Simulation summary

Task: estimate the r²SCAN molecular dynamics result for the recoil ejection of Mo from the surface of initially clean Mo(110) surface with F at a coverage of 3.6 × 10¹⁴ cm⁻² (kick along the outward normal to the Mo atom, which has 10 Mo-Mo and 1 Mo-F bonds to the surface and lies 1.43 Å below the highest atom, 0.84 nm² cell at 0 K, one trajectory after a recoil of 8.331 eV).
Answer: peak magnitude of the restoring force acting on the Mo recoil 3.98 eV/Å, upward displacement of the Mo atom at maximum force 0.84 angstrom, exit angle relative to the surface normal as the molybdenum breaks free 35 deg, lateral kinetic energy of the Mo atom as it clears the surface 0.18 eV, slab kinetic energy at the moment of Mo escape 0.53 eV and maximum substrate atom displacement at the moment of Mo escape 0.23 angstrom